Computed values

Q: What does PBEsol give for δ′-Al$_{3}$Li (shear strain of +2.25% between the [001] and [110] directions)?
A: The N(E) within ~0.2 eV of E$_{F}$ is 0.320 states/eV per atom and the mean Fermi speed is 11.83 10⁵ m/s.